First-principles data

[MACE-MPA-0 (machine-learned potential)] beta-tin Si (space group I41/amd): ΔE vs. the cubic diamond phase = 283.5 meV atom⁻¹